Calculated properties

We ran WC on trigonal TiVMo6N8 (P-3m1) and found that its density of states within about 0.4 eV of the Fermi level is 0.467 states/eV per atom. We ran PET-OMAD-S+D3(BJ) (machine-learned potential) on the (0001) surface of beta-Si3N4 (P63/m) (7.3 Å film) and found that its surface energy is 3.21 J/m². Experimentally, Si3N4 (phase not stated) has a mean surface energy of 1.8 J/m² (powder, clean, not oxidised).